## SrMgHfZrO6 (Pmm2)
GGA-PBEsol results
calculated minimum direct band gap: 3.212 eV

## tungsten titanium silicide WTi3Si4 (Pmm2, no. 25), -1% uniaxial strain along [001]
r²SCAN results
cell volume per atom: 14.7 Å^3/atom

## EuLa3Rh2Al14 intermetallic (Imm2, no. 44)
PBE+U results
largest on-site spin moment: 6.710 μ_B

## SD-Li2PNO2
r²SCAN results
cell volume per atom: 9.5 Å^3/atom

## RuCu intermetallic (C2/m, no. 12), on the lattice of NiCu
GGA-PBE results
average nearest-neighbor distance: 2.426 Å
Ru-site bond length averaged over the 12 nearest neighbours: 2.525 Å

## TiSSe, ultrathin sheet
r²SCAN results
density of electronic states g(E) within roughly 0.2 eV on either side of the Fermi level: 0.200 states/eV per atom

## cadmium mercury fluoride Cd2HgF6 (C2/c, no. 15)
GGA-PBEsol results
calculated density: 7.387 g/cm^3
average nearest-neighbor distance: 2.340 Å
lattice parameter a: 6.671 Å
unit-cell parameter b: 11.56 Å
lattice constant c: 6.670 Å
conventional unit cell angle β: 109.4 degrees

## potassium zirconium tungsten oxide K2ZrWO6 (P4/mmm, no. 123), +1.5% shear strain between [110] and [001]
PET-OMat-S (machine-learned potential) results
E_strained − E_unstrained: 0.709 meV/atom
shear stress: 1.111 GPa

## CuAu-type In0.5Ga0.5P
GFN1-xTB (tight binding) results
cell volume per atom: 24.1 Å^3/atom

## ordered MoS1.25Se0.75 (P3m1, no. 156)
PBE+D3(BJ) results
electron band mass: 0.65 m₀

## TaNbS2Te2 (P-6m2), +3% biaxial strain in the (0001) plane
PBE+D3(BJ) results
density of electronic states g(E) within roughly 0.2 eV on either side of the Fermi level: 0.859 states/eV per atom
E_strained − E_unstrained: 19.57 meV/atom
mean biaxial stress (tension positive): 4.902 GPa

## titanium bismuth oxide TiBiO3 (Pm-3m, no. 221)
GGA-PBEsol results
cell volume per atom: 12.0 Å^3/atom

## potassium metasilicate (Cmc2_1, no. 36)
GGA-PBE results
electron band mass: 0.47 m₀

## double perovskite TiLa2MgO6, +2% uniaxial strain along [100]
HSE results
calculated E_gap: 4.74 eV

## RuCuAl4 (P4/mmm)
SevenNet-l3i5 (machine-learned potential) results
heat of formation: -0.36 eV per atom

## Fe2PCl (P4mm, no. 99), -2% uniaxial strain along [110]
rev-vdW-DF2 results
cell volume per atom: 16.5 Å^3/atom